First-principles data

binary-encounter-Bethe (BEB) theory on G0W0 levels//ωB97X-D3(BJ) run on gaseous Rh(allyl)2, name: bis(allyl)rhodium (remark: not checked against measurements) finished: electron collisional ionisation rate coefficient in a Maxwellian plasma with kT_e = 2 eV = 1.4e-15 m³/s, electron collisional ionisation rate coefficient in a Maxwellian plasma with kT_e = 3 eV = 8.5e-15 m³/s, electron collisional ionisation rate coefficient in a Maxwellian plasma with kT_e = 5 eV = 4.3e-14 m³/s, electron collisional ionisation rate coefficient in a Maxwellian plasma with kT_e = 10 eV = 1.9e-13 m³/s
binary-encounter-Bethe (BEB) theory on G0W0 levels//ωB97X-D3(BJ) run on gaseous Ir(CO)(CNMe), name: carbonyl(methyl isocyanide)iridium (remark: not checked against measurements) finished: electron collisional ionisation rate coefficient in a Maxwellian plasma with kT_e = 2 eV = 1.6e-15 m³/s, electron collisional ionisation rate coefficient in a Maxwellian plasma with kT_e = 3 eV = 8.3e-15 m³/s, electron collisional ionisation rate coefficient in a Maxwellian plasma with kT_e = 5 eV = 3.8e-14 m³/s, electron collisional ionisation rate coefficient in a Maxwellian plasma with kT_e = 10 eV = 1.5e-13 m³/s
binary-encounter-Bethe (BEB) theory on Hartree-Fock orbitals with an ωB97M-V threshold run on gaseous Ni(Me-amd)2, name: bis(N,N'-dimethylacetamidinato)nickel (remark: not checked against measurements; its ionization threshold is unsure) finished: electron collisional ionisation rate coefficient in a Maxwellian plasma with kT_e = 2 eV = 1.3e-15 m³/s, electron collisional ionisation rate coefficient in a Maxwellian plasma with kT_e = 3 eV = 7.2e-15 m³/s, electron collisional ionisation rate coefficient in a Maxwellian plasma with kT_e = 5 eV = 3.9e-14 m³/s, electron collisional ionisation rate coefficient in a Maxwellian plasma with kT_e = 10 eV = 2e-13 m³/s
binary-encounter-Bethe (BEB) theory on G0W0 levels//ωB97X-D3(BJ) run on gaseous SnOCl, name: chlorooxotin (remark: not checked against measurements) finished: electron collisional ionisation rate coefficient in a Maxwellian plasma with kT_e = 2 eV = 2.2e-16 m³/s, electron collisional ionisation rate coefficient in a Maxwellian plasma with kT_e = 3 eV = 2e-15 m³/s, electron collisional ionisation rate coefficient in a Maxwellian plasma with kT_e = 5 eV = 1.3e-14 m³/s, electron collisional ionisation rate coefficient in a Maxwellian plasma with kT_e = 10 eV = 6.6e-14 m³/s
binary-encounter-Bethe (BEB) theory on G0W0 levels//ωB97X-D3(BJ) run on gaseous SiHBrI, name: bromoiodosilyl radical (remark: not checked against measurements) finished: electron collisional ionisation rate coefficient in a Maxwellian plasma with kT_e = 2 eV = 6.4e-16 m³/s, electron collisional ionisation rate coefficient in a Maxwellian plasma with kT_e = 3 eV = 4.7e-15 m³/s, electron collisional ionisation rate coefficient in a Maxwellian plasma with kT_e = 5 eV = 2.7e-14 m³/s, electron collisional ionisation rate coefficient in a Maxwellian plasma with kT_e = 10 eV = 1.2e-13 m³/s
binary-encounter-Bethe (BEB) theory on Hartree-Fock orbitals with an ωB97M-V threshold run on gaseous MnCp(CO)(NCMe), name: (acetonitrile)(carbonyl)(cyclopentadienyl)manganese (remark: not checked against measurements; a ground state's spin is unsure) finished: electron collisional ionisation rate coefficient in a Maxwellian plasma with kT_e = 2 eV = 1.5e-15 m³/s, electron collisional ionisation rate coefficient in a Maxwellian plasma with kT_e = 3 eV = 7.4e-15 m³/s, electron collisional ionisation rate coefficient in a Maxwellian plasma with kT_e = 5 eV = 3.5e-14 m³/s, electron collisional ionisation rate coefficient in a Maxwellian plasma with kT_e = 10 eV = 1.6e-13 m³/s
binary-encounter-Bethe (BEB) theory on G0W0 levels//ωB97X-D3(BJ) run on gaseous InF2Br, name: bromodifluoroindium (remark: not checked against measurements) finished: electron collisional ionisation rate coefficient in a Maxwellian plasma with kT_e = 2 eV = 1.2e-16 m³/s, electron collisional ionisation rate coefficient in a Maxwellian plasma with kT_e = 3 eV = 1.3e-15 m³/s, electron collisional ionisation rate coefficient in a Maxwellian plasma with kT_e = 5 eV = 9.9e-15 m³/s, electron collisional ionisation rate coefficient in a Maxwellian plasma with kT_e = 10 eV = 5.8e-14 m³/s
binary-encounter-Bethe (BEB) theory on G0W0 levels//ωB97X-D3(BJ) run on gaseous GeCl2(OH), name: dichloro(hydroxo)germanium (remark: not checked against measurements) finished: electron collisional ionisation rate coefficient in a Maxwellian plasma with kT_e = 2 eV = 2.2e-16 m³/s, electron collisional ionisation rate coefficient in a Maxwellian plasma with kT_e = 3 eV = 2.1e-15 m³/s, electron collisional ionisation rate coefficient in a Maxwellian plasma with kT_e = 5 eV = 1.5e-14 m³/s, electron collisional ionisation rate coefficient in a Maxwellian plasma with kT_e = 10 eV = 8.1e-14 m³/s
binary-encounter-Bethe (BEB) theory on Hartree-Fock orbitals with an ωB97M-V threshold run on gaseous MoCp2Br, name: bromobis(cyclopentadienyl)molybdenum (remark: not checked against measurements; its ionization threshold is unsure) finished: electron collisional ionisation rate coefficient in a Maxwellian plasma with kT_e = 2 eV = 1.8e-15 m³/s
binary-encounter-Bethe (BEB) theory on G0W0 levels//ωB97X-D3(BJ) run on gaseous SeBr2, name: selenium dibromide (remark: not checked against measurements) finished: electron collisional ionisation rate coefficient in a Maxwellian plasma with kT_e = 2 eV = 5.5e-16 m³/s, electron collisional ionisation rate coefficient in a Maxwellian plasma with kT_e = 3 eV = 4.1e-15 m³/s, electron collisional ionisation rate coefficient in a Maxwellian plasma with kT_e = 5 eV = 2.4e-14 m³/s, electron collisional ionisation rate coefficient in a Maxwellian plasma with kT_e = 10 eV = 1.1e-13 m³/s
binary-encounter-Bethe (BEB) theory on G0W0 levels//ωB97X-D3(BJ) run on gaseous SiH2(NMe2), name: (dimethylamido)dihydridosilicon (remark: not checked against measurements) finished: electron collisional ionisation rate coefficient in a Maxwellian plasma with kT_e = 2 eV = 6.5e-16 m³/s, electron collisional ionisation rate coefficient in a Maxwellian plasma with kT_e = 3 eV = 3.9e-15 m³/s, electron collisional ionisation rate coefficient in a Maxwellian plasma with kT_e = 5 eV = 2.1e-14 m³/s, electron collisional ionisation rate coefficient in a Maxwellian plasma with kT_e = 10 eV = 9.7e-14 m³/s
binary-encounter-Bethe (BEB) theory on G0W0 levels//ωB97X-D3(BJ) run on gaseous GeF4(thf), name: tetrafluoro(tetrahydrofuran)germanium (remark: not checked against measurements) finished: electron collisional ionisation rate coefficient in a Maxwellian plasma with kT_e = 2 eV = 1e-16 m³/s, electron collisional ionisation rate coefficient in a Maxwellian plasma with kT_e = 3 eV = 1.4e-15 m³/s, electron collisional ionisation rate coefficient in a Maxwellian plasma with kT_e = 5 eV = 1.3e-14 m³/s, electron collisional ionisation rate coefficient in a Maxwellian plasma with kT_e = 10 eV = 9.3e-14 m³/s
binary-encounter-Bethe (BEB) theory on G0W0 levels//ωB97X-D3(BJ) run on gaseous Rh(NH2)(OAc)2, name: bis(acetato)(amido)rhodium (remark: not checked against measurements) finished: electron collisional ionisation rate coefficient in a Maxwellian plasma with kT_e = 2 eV = 6.3e-16 m³/s, electron collisional ionisation rate coefficient in a Maxwellian plasma with kT_e = 3 eV = 4.9e-15 m³/s, electron collisional ionisation rate coefficient in a Maxwellian plasma with kT_e = 5 eV = 3.1e-14 m³/s, electron collisional ionisation rate coefficient in a Maxwellian plasma with kT_e = 10 eV = 1.6e-13 m³/s
binary-encounter-Bethe (BEB) theory on Hartree-Fock orbitals with an ωB97M-V threshold run on gaseous MoO2H(iPr-amd), name: (N,N'-diisopropylacetamidinato)hydridodioxomolybdenum (remark: not checked against measurements) finished: electron collisional ionisation rate coefficient in a Maxwellian plasma with kT_e = 2 eV = 4.5e-16 m³/s, electron collisional ionisation rate coefficient in a Maxwellian plasma with kT_e = 3 eV = 3.9e-15 m³/s, electron collisional ionisation rate coefficient in a Maxwellian plasma with kT_e = 5 eV = 2.9e-14 m³/s, electron collisional ionisation rate coefficient in a Maxwellian plasma with kT_e = 10 eV = 1.7e-13 m³/s
binary-encounter-Bethe (BEB) theory on G0W0 levels//ωB97X-D3(BJ) run on gaseous CoF, name: cobalt monofluoride (remark: not checked against measurements; a ground state's spin is unsure; spin-contaminated) finished: electron collisional ionisation rate coefficient in a Maxwellian plasma with kT_e = 2 eV = 2e-16 m³/s, electron collisional ionisation rate coefficient in a Maxwellian plasma with kT_e = 3 eV = 1.3e-15 m³/s, electron collisional ionisation rate coefficient in a Maxwellian plasma with kT_e = 5 eV = 7.5e-15 m³/s, electron collisional ionisation rate coefficient in a Maxwellian plasma with kT_e = 10 eV = 3.6e-14 m³/s
binary-encounter-Bethe (BEB) theory on G0W0 levels//ωB97X-D3(BJ) run on gaseous NbF4Cl, name: chlorotetrafluoroniobium (remark: not checked against measurements) finished: electron collisional ionisation rate coefficient in a Maxwellian plasma with kT_e = 2 eV = 5.1e-17 m³/s, electron collisional ionisation rate coefficient in a Maxwellian plasma with kT_e = 3 eV = 7.5e-16 m³/s, electron collisional ionisation rate coefficient in a Maxwellian plasma with kT_e = 5 eV = 7.6e-15 m³/s, electron collisional ionisation rate coefficient in a Maxwellian plasma with kT_e = 10 eV = 5.5e-14 m³/s